DFT results

According to DFT-r2SCAN, Co2Ag2Ir3 in Cm (+0.8% biaxial strain in the (001) plane) (remark: doubtful) has an energy relative to the unstrained structure of 1.249 meV atom⁻¹ and an avg. in-plane stress (+ = tension) of 1.596 GPa.
At the DFT-PBEsol level, Ni<sub>4</sub>Au<sub>2</sub>Ag<sub>3</sub> in C2/m, No. 12 shows an average volume per atom of 13.9 Å3/atom.
At the rSCAN level, FrRbK<sub>2</sub>Cl<sub>4</sub> in P2/m, No. 10 shows a median optical transition energy E<sub>med</sub> of 11.03 eV.
At the DFT-HSE06 level, MgTaAu6 in P4/mmm shows a calculated band-gap energy of 0.00 eV.
At the rev-vdW-DF2+U level, GeHfO<sub>3</sub> in Pm-3m, No. 221 shows an average volume per atom of 13.6 Å3/atom.
At the DFT-r2SCAN level, Fe4Co3PtB4 in Amm2 shows a n at 589 nm of 3.459 and a n at 193 nm of 1.711.
At the DFT-r2SCAN level, AuCuO in P2<sub>1</sub>/m, No. 11 (under biaxial strain of -1% in the (100) plane) shows an energy relative to the unstrained structure of 0.294 meV atom⁻¹ and an avg. in-plane stress (+ = tension) of -0.330 GPa.
According to DFT-PBEsol, MnCo<sub>2</sub> in Fd-3m, No. 227 has a magnetization M of 2.21 μB/atom.
According to HISS, MnRu<sub>2</sub>As in P4/mmm, No. 123 (120° spin spiral) (remark: doubtful) has a ΔE vs. the calculation with initially parallel spins of -55.60 meV per Mn atom.
At the DFT-PBEsol level, Ni4Ag5Cu in P4/mmm (remark: without LO-TO splitting) shows a highest optical phonon frequency at Γ of 240 cm-1.
According to DFT-PBEsol, K2Ti4O9 in C2/m (-1.2% uniaxial strain along [010]) (remark: doubtful: the k-points may have missed a band edge, or a crossing of bands) has an effective mass of electrons of 2.34 mₑ.
According to RPA@r2SCAN, CaAl<sub>2</sub>Sb in P4/mmm, No. 123 has an E<sub>form</sub> of -0.25 eV/atom.
At the DFT-r2SCAN level, Ba<sub>3</sub>Tl<sub>2</sub>P<sub>4</sub> in C2/c, No. 15 shows a theoretical density of 5.603 g/cm3, a mean NN distance of 2.819 Å, a unit-cell parameter a of 14.08 Å, a lattice constant b of 11.03 Å, a c-axis lattice parameter of 7.210 Å and a lattice parameter β (conventional cell) of 90.62 °.
At the DFT-r2SCAN level, TaW7 in C2/m shows a shear sound speed (polycrystalline) of 2.792 km/s and a Debye temperature from elastic constants of 367.1 K.
According to DFT-HSE06, ordered In<sub>0.25</sub>Al<sub>0.75</sub>As in Amm2, No. 38 has an average volume per atom of 24.1 Å3/atom.
At the DFT-HSE06 level, Y<sub>3</sub>Mn<sub>2</sub>In<sub>3</sub> in P-62m, No. 189 shows a calculated band-gap energy of 0.00 eV.
At the DFT-PBEsol level, AuSnSb in P3m1, No. 156 shows a bulk modulus B of 66 GPa.
At the DFT-r2SCAN level, Ir<sub>2</sub>NiSn in P4/mmm, No. 123 shows a lowest optical phonon frequency at Γ (imaginary shown as negative) of 92.26 cm-1.
According to PET-OMAD-S (machine-learned potential), MgZnIn in C2/m, No. 12 has a Hill-averaged shear modulus G<sub>H</sub> of 16.50 GPa, a Young's modulus (Voigt–Reuss–Hill average) of 44.59 GPa, a ν<sub>VRH</sub> of 0.351, an isotropic aggregate V<sub>P</sub> of 3.601 km/s, a shear sound speed (polycrystalline) of 1.724 km/s and a Debye temperature from elastic constants of 211.2 K.
At the TM level, BaMgAg2Nb2O8 in P-3 (remark: doubtful: it includes the strain energy of another functional's geometry) shows an E<sub>form</sub> of -2.24 eV/atom.
At the DFT-r2SCAN level, 4H-germanium carbide (uniaxial strain ε = -3% along [0001]) shows an orientationally averaged effective hole mass (harmonic average) of 0.375 mₑ, an energy relative to the unstrained structure of 16.25 meV atom⁻¹ and a uniaxial stress (+ tensile, − compressive) of -14.80 GPa.
According to DFT (LDA), ZrTiSnS<sub>6</sub> in R3, No. 146 (remark: doubtful: the gap is so narrow that the bands may be inverted) has an orientationally averaged effective hole mass (harmonic average) of 0.745 mₑ.
According to rVV10, C4H4FN3O in P21/c (at 4 GPa) (remark: doubtful) has an effective mass of electrons of 3.67 mₑ.
At the HSE06+D3 level, HgGaCl<sub>4</sub> in P-1, No. 2 (uniaxial [100] strain of +2.4%, laterally clamped) shows a mean NN distance of 2.238 Å, a d<sub>min</sub>(Hg–first shell) of 2.497 Å and a longest Hg–neighbour distance in the first coordination sphere of 2.574 Å.